Calculated properties

* Au1 Cu2 Hf1 (Pmmn): r²SCAN mean interband ε2 from 800 to 2500 nm 25
* Ag3 Sn4 Sr2 Zn1 (P-4m2): r²SCAN mean interband ε2 from 800 to 2500 nm 24
* B2 Cu1 Zr2 (Cmmm): r²SCAN mean interband ε2 from 800 to 2500 nm 22
* Lu5Re2C7 (Cmmm): r²SCAN mean interband ε2 from 800 to 2500 nm 17
* La6Ge2TeSe3 (C2/m): r²SCAN+rVV10 mean interband ε2 from 800 to 2500 nm 6.0
* ScBi (P63/mmc): r²SCAN+rVV10 mean interband ε2 from 800 to 2500 nm 14
* Al8 Pd1 Sc2 (P4/mmm): r²SCAN mean interband ε2 from 800 to 2500 nm 23
* TiVGaC (P-3m1): r²SCAN mean interband ε2 from 800 to 2500 nm 31
* Ge2 Pd1 Zr2 (P4/mbm): r²SCAN mean interband ε2 from 800 to 2500 nm 32
* B1 Hf1 Ir1 Ru2 (P4/mmm): r²SCAN mean interband ε2 from 800 to 2500 nm 16
* Al9 Rh2 Sc3 (Immm): r²SCAN mean interband ε2 from 800 to 2500 nm 36
* Ga3 Ti4 W1 (I4/mmm): r²SCAN mean interband ε2 from 800 to 2500 nm 28
* Co2 Sb2 Y1 (P4/nmm): r²SCAN mean interband ε2 from 800 to 2500 nm 23
* LuMo6S8 (R-3): r²SCAN mean interband ε2 from 800 to 2500 nm 2.8
* Ga5 Rh1 Ru4 (P4/mmm): r²SCAN mean interband ε2 from 800 to 2500 nm 13
* Cu1 Ga1 Ti1 (Cmcm): r²SCAN mean interband ε2 from 800 to 2500 nm 30